When [Sc(NH₂OH)(H₂O)₆]3+ (solvent: water) (capped octahedral, singlet, ligand bound by 1 O on N, protonated at amine N; ligand, in any protonation state: hydroxylamine) is calculated with B3LYP-D4/C-PCM with no outer waters, the harmonic frequency of the highest-energy normal mode is 3827 cm-1. We ran r2SCAN+rVV10//rev-vdW-DF2 on atomic hydrogen adsorbed on molybdenum (110) with bromine preadsorbed at 5.3 atoms/nm² (periodic surface cell of 1.12 square nanometres) (remark: the same calculation in rev-vdW-DF2 missed its lab check on clean surfaces) and found that its ΔE_f (vs. H₂(g)) is -0.70 eV and its change in adsorbate binding energy from the clean surface (positive = weakened, negative = strengthened) is 0.11 eV. We ran HSE06 on indium in an interstitial position in diamond cubic Si (in the lowest-energy configuration along its migration path) (remark: a rival form or path lies close; the same calculation in r2SCAN missed its lab check) and found that its ΔV_rel (q = +1, E_F = E_V) is 21.0 Å^3 and its relaxation volume (charge state +1, electron reservoir at the CBM) is 18.1 Å^3. When HCO* dissociation to CO* + H* at the (211) surface of rhodium is calculated with rev-vdW-DF2, the transition-state C–H bond length for the bond being broken is 1.42 angstrom, the magnitude of the TS imaginary frequency with the slab atoms held fixed is 491 cm-1, the q_ads(TS), net Bader charge is -0.55 e and the zero-point energy correction to the forward activation energy is -0.10 eV. We ran ωB97X-D3(BJ) on gaseous MnH(CO)2⁺ (sextet, cation of: dicarbonylhydridomanganese) and found that its zero-point energy is 0.517 eV, its lowest harmonic wavenumber ν̃_min is 39 cm-1 and its max. harmonic vib. freq. is 2347 cm-1. When the reaction OH* + HexSH → C6H13S* + H2O (HexSH = hexanethiol) on methylated amorphous SiO2 (a model of SiOCH), with 2.8 Si-CH3 and 1.4 OH per nm² (1.45 nm² cell, gas at 10 Pa) is calculated with transition-state theory on r2SCAN+rVV10 (remark: not checked against measurements; one patch of a glass that a learned potential made; the slab may have a lower form), the E_a,des of the gaseous product at 250 °C (Arrhenius) is 0.26 eV, the log₁₀ of the Arrhenius prefactor for desorption of the gaseous reaction product, in s⁻¹, at 250 °C is 14.4 and the base-10 logarithm of the product desorption rate constant in s⁻¹ at 250 °C is 11.9. When CF₃–CF₃ bond cleavage in gas-phase C₂F₆ (parent molecule: hexafluoroethane) is calculated with r2SCAN-D4//ωB97X-D3(BJ) (remark: not checked against measurements), the bond dissociation energy at 0 K is 3.79 eV. When polar o-phase (Pca21) ZrO₂ containing uncompensated O vacancies at a site concentration of 4.69% (σ = 0, Zr₃₂O₆₁ supercell) is calculated with LDA (remark: not checked against measurements), the bulk modulus (Voigt–Reuss–Hill average) is 204 GPa and the G_H is 104 GPa. When SiIN(C(CH3)(NCH3))(CH3) adsorbed on Sc/Si-terminated ScSi(010) (axes c < a < b) is calculated with RPBE//rev-vdW-DF2 (remark: the same calculation in rev-vdW-DF2 missed its lab check; the program warned about an electronic state; some starts fell apart, so it may be short-lived), the formation energy relative to CH₄(g), NH₃(g), SiH₄(g), HI(g) and H₂(g) is 3.80 eV. We ran RPBE at r2SCAN's lattice on a beryllium dopant on a gallium site next to hydrogen in an interstitial position in zinc blende GaAs (charge 0, C3v symmetry, local vibrational mode: the highest of 4, mainly a stretch of As-H) (remark: rough, as the stretch pulls hard on its neighbours) and found that its harmonic wavenumber for a supercell of 64 lattice sites with single-k-point sampling is 1973 cm-1. We ran HSE06 ΔSCF on r2SCAN+rVV10 geometries on a surface O atom (bonded to 4 Al; 2.4 Å below the surface's top heavy atom; one of 10 alike) of fluorinated α-Al2O3(1-102), with 8.2 terminal F and 8.2 bridging F per nm² (remark: its lab check passed, but had no case like this; the surface is metastable, as it has a lower form) and found that its O 1s core-electron binding energy (CEBE) relative to vacuum after calibration to a single measured line is 541.42 eV and its XPS chemical shift of O 1s from the substrate component is 0.21 eV. When e + SiFBrI₂ → F + SiBrI₂+ + 2e (dissociative ionization, gas phase) is calculated with PBE0-D3(BJ)//ωB97X-D3(BJ) (remark: not checked against measurements), the reaction threshold energy from thermochemistry at 0 K is 13.36 eV. When the reaction O-H* + O-GaEt2* → (O)2GaEt* + C2H6 (later ligand exchange; following O-H* + GaEt3 → O-GaEt2* + C2H6; the grafted Ga is bonded to one O and one OH of the surface) on (010)-oriented β-Ga₂O₃ with a hydroxylated surface, 5.8 terminal and 5.8 bridge-bonded OH per nm² (1.37 nm² simulation cell) is calculated with rev-vdW-DF2//r2SCAN+rVV10 (remark: not checked against measurements), the ΔE to the non-interacting products (reaction energy) is -0.30 eV, the reaction energy to the separated products at the best site found is -0.39 eV, the reaction energy to the adsorbed products, before desorption is -0.63 eV and the desorption energy of the volatile product is 0.32 eV. We ran ωB97M-V//ωB97X-D3(BJ) on gaseous Ru(allyl)Br(CO)3 (name: (allyl)bromotricarbonylruthenium) (remark: not checked against measurements) and found that its vertical ionization energy is 8.82 eV, its adiabatic IE is 8.28 eV, its adiabatic electron affinity (anion optimises to a rearranged structure) is 1.07 eV and its vertical detachment energy (VDE) of the structurally rearranged anion is 2.66 eV. We ran LAK on r2SCAN geometries on monoclinic β-Ga₂O₃ (C2/m) with 1.67% of the Ga atoms replaced by Ta (6.3×10²⁰ cm⁻³) (ordered array of neutral impurities, 6 nearest-neighbor O, pure host's r2SCAN lattice, spin-orbit coupling neglected) (remark: the same calculation in HSE06 missed its lab check) and found that its Burstein–Moss shift ΔE_BM (undoped host, rigid bands, same electron concentration) is 0.828 eV, its m*_e,opt of the undoped host in the RBA at matched carrier density is 0.393 m_e and its unscreened free-carrier plasma energy from rigid filling of the undoped host's conduction bands to the same electron concentration is 1.49 eV. We ran HSE06 + one-dimensional multiphonon theory on a missing oxygen atom in hafnon (HfSiO₄) (total spin moment of 1 μB in the +1 charge state and 0 μB in the 0 charge state) (remark: one charge is never the lowest (negative U); other routes probably dominate; such values missed their lab check badly, and real capture can be far faster) and found that its direct multiphonon-emission cross section for valence-band hole capture at 300 K, q = 0 is 8.9e-24 cm², its direct multiphonon-emission cross section for valence-band hole capture at 150 K, q = 0 is 1.5e-24 cm², its direct multiphonon-emission cross section for valence-band hole capture at 450 K, q = 0 is 5.2e-23 cm², its hole trapping coefficient at 300 K via direct multiphonon emission, trap charge state 0 prior to capture is 5.5e-17 cm³/s and its activation energy of the hole capture cross section near 300 K for charge state 0 is 0.10 eV. We ran GGA-PBEsol on Ga-doped layered hexagonal Al₀.₇₅Sc₀.₂₅N (33.3% of cation sites, layers held flat) (σ = 0, single SQS configuration, Al₂₀Ga₁₆Sc₁₂N₄₈) (remark: the same calculation in HSE06 missed its lab check) and found that its theoretical band gap E_g (counting any defect levels) is 2.0 eV. When a C atom (in C6H18HfN3; bonded to 3 H and N; C-N 1.47 Å) of the adsorbed product of the step O-H* + Hf(NMe2)4 → O-Hf(NMe2)3* + HNMe2 on amorphous InGaZnO4 with 6.9 OH per nm² (coverage 0.86 per nm²) is calculated with HSE06 ΔSCF on r2SCAN+rVV10 geometries (remark: its lab check passed, but had no case like this; one small patch, and a learned potential made the glass; the surface is metastable, as it has a lower form; the product may have lower forms), the C 1s BE (vs. E_vac of the adsorbate-free surface, one-point calibration to experiment) is 290.87 eV. When the electron-impact fragmentation of Ir(SiH₃)(CO)₄ gas into the anion Ir(CO)₄⁻ and the cation SiH₃⁺ is calculated with PBE0-D3(BJ)//ωB97X-D3(BJ) (remark: not checked against measurements), the reaction threshold energy from thermochemistry at 0 K is 8.13 eV. When the gas-phase reaction e + SiH(CF₃) → Si(CF₃) + H⁺ + 2e is calculated with PBE0-D3(BJ)//ωB97X-D3(BJ) (remark: not checked against measurements), the reaction threshold energy from thermochemistry at 0 K is 16.74 eV. When Au₂Y₃ (P4/mbm) (relaxed using the r2SCAN functional) is calculated with GGA-PBEsol, the ⟨v_F⟩ is 2.16 ×10⁵ m/s. When the P–Ge pair (neutral atoms, isolated) (projectile: Ge, target: P at rest, energy: lab frame, scattering: classical, potential: repulsive part, state: lowest found) is calculated with scalar-relativistic r2SCAN (remark: not checked against measurements), the nuclear stopping cross section at 334 eV is 456 eV Å², the nuclear stopping cross section at 1003 eV is 795 eV Å², the nuclear stopping cross section at 3345 eV is 1370 eV Å² and the nuclear stopping cross section at 10035 eV is 1920 eV Å². We ran one-shot HSE06 on r2SCAN+rVV10 orbitals and geometries on a free-standing ZrO₂ slab (parent phase: cubic Fm-3m, orientation: (111), cation layers: 2) (clean slab with symmetry constraints) (remark: not checked against measurements) and found that its polymorph energy of the bulk from which the slab was cut, measured from the monoclinic (P21/c) bulk is 174.4 meV per cation. We ran rev-vdW-DF2 on solid As4O6 (SMILES O1[As]2O[As]3O[As]1O[As](O2)O3) (molecular crystal, space group Fd-3m, 2 formula units per primitive cell) (remark: this method missed its lab check on differences between like compounds; probably too high, as the crystal has no thermal expansion or disorder) and found that its Δ_subS at 298 K and 1 bar is 192 J/(mol K).